Simulation summary

Co6MnTi2As6 (space group R-3) by BEEF-vdW (remark: doubtful: it includes the strain energy of another functional's geometry) → ΔE_mix vs. P-3m1 TiCo2As2 and P-3m1 MnCo2As2 -0.237 meV/atom